DFT results

KCsH2F4 (I422) | PET-MAD-S 1.6+D3(BJ) (machine-learned potential) | highest Gamma-point phonon wavenumber of the calculated cell: 1511 cm^-1 | mixing enthalpy with respect to I4/mcm CsHF2 and I4/mcm KHF2: 35.02 meV/atom
In3AlP2AsSb (Pm) | r²SCAN | highest Gamma-point phonon wavenumber of the calculated cell: 368.7 cm^-1 | mixing enthalpy with respect to Pm In4P2AsSb and Pm Al4P2AsSb: 20.28 meV/atom
zinc-blende ZnS (F-43m) | PBE | highest Gamma-point phonon wavenumber of the calculated cell: 309.1 cm^-1
GaAl3P2As2 (R3m) | GFN1-xTB (tight binding) | highest Gamma-point phonon wavenumber of the calculated cell: 426.9 cm^-1
AlIn2GaN4 (Cm) | PET-OMAD-S (machine-learned potential) | highest Gamma-point phonon wavenumber of the calculated cell: 680.2 cm^-1 | mixing enthalpy with respect to Cm In3GaN4 and Cm Al3GaN4: 31.81 meV/atom
SnZrSrBaO6 (I4/mmm) | PBEsol | highest Gamma-point phonon wavenumber of the calculated cell: 827.5 cm^-1
Ti2PbMgO6 (I4mm) | PBEsol | highest Gamma-point phonon wavenumber of the calculated cell: 836.4 cm^-1 | hole effective mass mh* harmonically averaged over directions: 0.739 m_0
Th3FePt2Pb3 (P-6) | SevenNet-0 (machine-learned potential) | highest Gamma-point phonon wavenumber of the calculated cell: 131.2 cm^-1 | mixing enthalpy with respect to P-62m ThPtPb and P-62m ThFePb: 43.97 meV/atom